## near-interface O_As in an Al2O3/In0.5Ga0.5As(001) stack with an As-terminated In0.5Ga0.5As surface, 9.4 Å into the In0.5Ga0.5As from interface 2, the lower As-terminated (001) face of In0.5Ga0.5As against Al2O3, at a site bonded to 2 Ga + 2 In
HISS results
remark: one site in one model; one charge is only metastable; the same calculation in HSE06 missed its lab check
transition level above valence band of In0.5Ga0.5As (+1/0): 1.07 eV
transition level above valence band of In0.5Ga0.5As (+1/-1): 0.93 eV